Calculated properties

hydroxylated monoclinic ZrO2(001), with 7.5 bridging OH per nm², after adsorbing 1.9 HCl per nm², 1.07 nm² cell by r2SCAN+rVV10 (remark: from a provisional projection) => mean H-O ICOHP for added H bonded to 1 O -9.16 eV, mean BO(H–O) by ICOBI, added H bonded to 1 O 0.76
HF-covered hexagonal La$_{2}$O$_{3}$(0001) (0.8 HF per nm², starting from the bare surface), in-plane supercell area: 1.20 nm2 by r2SCAN+rVV10 (remark: a rebuilt layer, which a real surface needn't reach; from a provisional projection) => mean H-O ICOHP for added H bonded to 1 O -9.46 eV, mean BO(H–O) by ICOBI, added H bonded to 1 O 0.84